Computed values

When GaPtZr4 in I422 is calculated with PET-OMAD-S (machine-learned potential) (remark: without LO-TO splitting), the highest-frequency Γ mode without LO–TO splitting is 232 cm-1.